Computed values

Compound, Case, Theory, Remark, Result
gas-phase reaction SiH3Cl → SiH2Cl + H, -, PBE0-D3(BJ), not checked against measurements, enthalpy change for the reaction at 298 K 363.7 kJ mol⁻¹; reaction entropy at 298 K and 1 bar 126 J/(mol K)
t-HfO2 (P42/nmc), "coherent with the (111) plane of the polar phase at -3% biaxial strain, in its own most stable orientation", HSE06 on r2SCAN+rVV10 geometries, "not checked against measurements; the tetragonal cell is distorted, and is tetragonal only on average", "top of the occupied states relative to that of the polar orthorhombic Pca2_1 film, anion-aligned -0.28 eV; conduction-band-minimum shift from the polar Pca21 film's value, anion-aligned 0.24 eV"